DFT (r2SCAN) predicts that Mg4SnSe5 [R-3m] has an average volume per atom of 22 Å³/atom.

DFT (r2SCAN) gives Fe3CoSi4 [R3] (remark: doubtful) an average volume per atom of 11 Å³/atom.